When MgNiO2 (R-3m) is calculated with PBEsol+U, the maximum local spin moment is 1.685 μ_B.

We ran PBEsol on Be3Y2As4 (P-6m2) and found that its Hill shear modulus is 32.32 GPa, its aggregate Young's modulus Y (VRH) is 83.70 GPa, its C11 is 137.0 GPa, its C12 is 63.46 GPa, its C13 is 29.71 GPa and its C33 is 106.1 GPa.